First-principles data

## Rh2AgZn3 (space group Cmmm)
r2SCAN results
mean atomic volume: 13.9 Å³ per atom